Crystal & Symmetry & Theory & Shear modulus [GPa] & Young's modulus [GPa] \\
\hline
La$_{5}$W$_{2}$O$_{12}$ & C2/m & DFT-r2SCAN & 60 & 159 \\
Ni$_{2}$GaGe$_{3}$ & R3m & DFT-r2SCAN & 45 & 120 \\